DFT results

compound & case & functional & remark & nuclear quadrupole interaction constant C_Q(¹¹⁵In) [MHz] \\
\hline
amorphous In-Zn mixed oxide with a molar In-to-Zn ratio of 5:1 & In atom (bonded to 6 O at 2.03 to 2.35 Å), pristine, quenched model 6 & HSE06 on r²SCAN geometries & such values missed their lab check, which had only other elements; a learned potential made the glass & -265 \\
amorphous In-Zn mixed oxide with a molar In-to-Zn ratio of 2:1 & In atom (bonded to 6 O; to 5 O without the defect; 2.81 Å from the defect) at an O vacancy (charge 0; the missing O was bonded to 4 In; nearest metals In at 1.7 Å, In at 2.4 Å, In at 2.5 Å, In at 2.8 Å and Zn at 3.7 Å) & HSE06 on r²SCAN geometries & such values missed their lab check, which had only other elements; a learned potential made the glass; includes a lasting rearrangement of the glass & 349 \\